Computed values

## tetragonal Al2NiRu in P4/mmm, ε_biax = +1% in the (001) plane
PBE results
density of states within about 0.2 eV of the Fermi energy: 0.357 states/eV per atom
average electron speed at the Fermi level: 5.207 10⁵ m/s
E_strain: 2.253 meV atom⁻¹
avg. in-plane stress (+ = tension): 3.119 GPa